Within rev-vdW-DF2, fluorite-type PtSn2 (sheared by +6.75% between the [110] and [001] axes) is found to have an electronic density of states near the Fermi level (within about 0.2 eV) of 0.397 states/eV per atom, a Fermi velocity averaged over the Fermi surface of 8.198 10⁵ m/s, an energy relative to the unstrained structure of 7.900 meV atom⁻¹ and a tangential stress of 1.300 GPa.
Pt2B (P63/mmc) was studied in r2SCAN meta-GGA, where its formation energy from the elements equals -0.2 eV/atom.
Within r2SCAN+D3(BJ), SiCl2F3I (Cmce) (at 0.5 GPa) is found to have a cell length a of 6.386 Å, a unit cell dimension b of 8.234 Å, a unit-cell edge length c of 23.07 Å, a volumetric mass density of 3.098 g/cm3, an average nearest-neighbor distance ⟨dNN⟩ of 1.958 Å and a shortest Cl–X distance (X in the first shell) of 2.489 Å.
ScPtCuIn (F-43m) was studied in PET-OMat-S (machine-learned potential), where its incompressibility equals 119 GPa.